At the PBE0-D3(BJ) level, gaseous La(dmamp)3 (dmamp: 1-dimethylamino-2-methyl-2-propoxo) shows a shortest La-O bond in the coordination sphere of the central atom of 2.240 Å, a longest La–O distance from central atom to ligand of 2.255 Å, a shortest La-N bond in the coordination sphere of the central atom of 2.715 Å, a longest La–N distance from central atom to ligand of 2.843 Å, a partial charge on the central La from IAO population analysis of 1.18 e and a Bader partial charge on the La centre of 2.17 e.
At the ωB97X-D3(BJ) level, gaseous LaO(OH)⁺ (doublet, cation of: hydroxooxolanthanum) shows a min. La-O distance (centre to ligand) of 2.068 Å, a longest centre–ligand distance r_max(La–O) of 2.161 Å and an O-La-O bond angle of 106 degrees.
According to ωB97X-D3(BJ), gaseous LaO(OH) (name: hydroxooxolanthanum) has a min. La-O distance (centre to ligand) of 1.930 Å, a longest centre–ligand distance r_max(La–O) of 2.216 Å and an O-La-O bond angle of 113 degrees.